DFT results

Formula	Space group	Case	Theory	Result
cubic AlP	-	+0.8% biaxial strain in the (110) plane	GGA-PBEsol	energy difference ΔE with respect to the unstrained lattice 1.374 meV per atom; mean in-plane normal stress in the tension-positive convention 1.384 GPa
c-BAs	-	-2.25% uniaxial strain along [110], other dimensions held	r²SCAN	energy difference ΔE with respect to the unstrained lattice 7.758 meV per atom; tension-positive uniaxial stress -8.142 GPa
tetragonal KLiTe	P4/nmm, tetragonal	-1% uniaxial strain along [001]	PET-OMat-S (machine-learned potential)	energy difference ΔE with respect to the unstrained lattice 0.216 meV per atom; tension-positive uniaxial stress -0.232 GPa
alpha-MgH$_{2}$	P4$_{2}$/mnm, tetragonal	+0.5% uniaxial strain along [110]	AM05	energy difference ΔE with respect to the unstrained lattice 0.079 meV per atom; tension-positive uniaxial stress 0.503 GPa
c-BN	-	-4.5% biaxial strain in the (001) plane	PBE+D3(BJ)	energy difference ΔE with respect to the unstrained lattice 73.45 meV per atom; mean in-plane normal stress in the tension-positive convention -47.47 GPa
brucite MgH2O2	P-3m1	+3% biaxial strain in the (0001) plane, other dimensions held	PET-OMat-S+D3(BJ) (machine-learned potential)	energy difference ΔE with respect to the unstrained lattice 8.787 meV per atom; mean in-plane normal stress in the tension-positive convention 5.589 GPa
BeZnS2	P3m1	+1% uniaxial strain along [0001]	SevenNet-0 (machine-learned potential)	energy difference ΔE with respect to the unstrained lattice 0.721 meV per atom; tension-positive uniaxial stress 1.326 GPa
anatase TiO$_{2}$	I4$_{1}$/amd, tetragonal	+3% biaxial strain in the (110) plane	GFN1-xTB (tight binding)	energy difference ΔE with respect to the unstrained lattice 12.06 meV per atom; mean in-plane normal stress in the tension-positive convention 6.129 GPa
AlSb	-	+1.5% biaxial strain in the (001) plane, other dimensions held	PBE+SOC	energy difference ΔE with respect to the unstrained lattice 4.565 meV per atom; mean in-plane normal stress in the tension-positive convention 1.571 GPa
2H-SiC	-	+1.6% biaxial strain in the (11-20) plane, other dimensions held	PBE+D4	energy difference ΔE with respect to the unstrained lattice 9.066 meV per atom; mean in-plane normal stress in the tension-positive convention 8.712 GPa
LiF	-	+1.5% uniaxial strain along [001]	GGA-PBEsol	energy difference ΔE with respect to the unstrained lattice 0.527 meV per atom
trigonal AlBN$_{2}$	P3m1, trigonal	-0.75% uniaxial strain along [1-100]	PET-OMat-S (machine-learned potential)	energy difference ΔE with respect to the unstrained lattice 0.513 meV per atom; tension-positive uniaxial stress -2.556 GPa
AlN	-	-3% uniaxial strain along [1-100]	MEAM (force field)	energy difference ΔE with respect to the unstrained lattice 4.384 meV per atom; tension-positive uniaxial stress -3.786 GPa
tetragonal BaO2	I4/mmm	+2.4% biaxial strain in the (001) plane, other dimensions held	GGA-PBE	energy difference ΔE with respect to the unstrained lattice 9.652 meV per atom; mean in-plane normal stress in the tension-positive convention 3.710 GPa
ZnO	F-43m	+2.25% biaxial strain in the (001) plane	PET-MAD-S 1.6+D3(BJ) (machine-learned potential)	energy difference ΔE with respect to the unstrained lattice 3.183 meV per atom; mean in-plane normal stress in the tension-positive convention 1.804 GPa
rhombohedral ordered Mg$_{0.5}$Zn$_{0.5}$O	R$\bar{3}$m, rhombohedral	+0.8% uniaxial strain along [1-100]	DFT-LDA	energy difference ΔE with respect to the unstrained lattice 0.545 meV per atom; tension-positive uniaxial stress 2.326 GPa